First-principles data

crystal, space group, theory, excess enthalpy over a mechanical mixture of P1 K2Ag2TiS4 and P1 K2Li2TiS4 [meV per atom]
K2LiAgTiS4, P1, r²SCAN, 6.297